Y3Pt5Si (space group Imma); r2SCAN; volume 18.9 Å³/atom